With a dielectric-dependent hybrid with spin–orbit coupling, we obtain for KNb0.5Sb0.5O3/AgNbO3 on Y0.5Bi0.5ScO3(001) a valence-band offset (KNb0.5Sb0.5O3 minus AgNbO3) of -1.12 eV, a calculated band gap Eg of KNb0.5Sb0.5O3 of 4.50 eV and a calculated band gap Eg of AgNbO3 of 2.25 eV.

With r2SCAN+rVV10, we obtain for Fd-3m HfMo2 (111) grown on C2/m Nb2Se (100) a work of interfacial separation of 3.00 J m⁻², a d_min (film–substrate) of 2.58 Å and a contact potential difference Φ(HfMo2) − Φ(Nb2Se) of 0.820 eV.

With r2SCAN+rVV10, we obtain for P6_3mc BeO (11-20) grown on Fm-3m Mg2Sn (110) a work of interfacial separation of 0.354 J m⁻², a d_min (film–substrate) of 2.32 Å and an interface dipole potential of -1.09 eV.

With r2SCAN+rVV10 with HSE06 band edges, we obtain for Pnma Mg2SiO4 (010)/Pmc2_1 ScAlN2 (010) [wurtzite (10-10)], lattice match 2 a valence-band offset (Mg2SiO4 minus ScAlN2) of -3.10 eV and a conduction-band offset (Mg2SiO4 minus ScAlN2) of -0.525 eV.